DFT results

When a bilayer of GaSe-type GaInSe2 (Se-In-Ga-Se from the bottom) on SnSe2 in AbC BccB stacking (sites labeled bottom to top, uppercase for anions and lowercase for cations, strained to the same lattice parameter) is calculated with r2SCAN+rVV10 (remark: not checked against measurements), the energy relative to AbC AbbA stacking is 0.70 meV per unit cell, the interlayer distance between facing atomic planes is 3.180 angstrom, the electrostatic potential of the top vacuum region relative to the bottom one is 318.3 mV, the interlayer shear mode of rigid layers is 13.3 1/cm, the layer-breathing phonon frequency with the layers treated as rigid is 25.3 1/cm and the electron transfer from the bottom layer to the top layer is -1.31 ×10¹² cm⁻².

When a bilayer of GaSe-type Ga2SeTe (Te-Ga-Ga-Se from the bottom) on SnSe2 with its upper layer shifted 5/6 of the cell's long diagonal from AbC CaaC stacking (planes lettered upward from the bottom, anions in caps, common lattice by strain, AbC AbbA at slide fraction 1/3) is calculated with r2SCAN+rVV10 (remark: not checked against measurements; rough, as the gap is nearly or fully closed), the energy relative to AbC AbbA stacking is 52.61 meV per unit cell, the interlayer distance between facing atomic planes is 3.770 angstrom and the electrostatic potential of the top vacuum region relative to the bottom one is -122.3 mV.

We ran r2SCAN+rVV10 on monolayer InS (GaSe type) on monolayer SnSe2, parallel-stacked, AbC BccB (sites labeled bottom to top, uppercase for anions and lowercase for cations, strained to the same lattice parameter) (remark: not checked against measurements) and found that its energy relative to AbC AbbA stacking is -0.52 meV per unit cell, its interlayer distance between facing atomic planes is 3.107 angstrom, its electrostatic potential of the top vacuum region relative to the bottom one is -2.0 mV, its interlayer shear mode of rigid layers is 14.5 1/cm, its layer-breathing phonon frequency with the layers treated as rigid is 26.7 1/cm and its electron transfer from the bottom layer to the top layer is -0.29 ×10¹² cm⁻².

We ran HSE06-D3(BJ) on r2SCAN+rVV10 geometries on a parallel bilayer of GaSe-type AlSe on ZrS2 midway between AbC AbbA and AbC BccB stacking (sites labeled bottom to top, uppercase for anions and lowercase for cations, strained to the same lattice parameter) (remark: not checked against measurements; sensitive to the layer spacing, which this method didn't relax) and found that its energy relative to AbC AbbA stacking is 28.77 meV per unit cell.

We ran optB86b-vdW on a bilayer of GaSe-type Ga2SSe (S-Ga-Ga-Se from the bottom) on HfS2 in AbC CaaC stacking (sites labeled bottom to top, uppercase for anions and lowercase for cations, strained to the same lattice parameter) (remark: not checked against measurements; sensitive to the choice of valence shells) and found that its energy relative to AbC AbbA stacking is 73.60 meV per unit cell and its interlayer distance between facing atomic planes is 3.606 angstrom.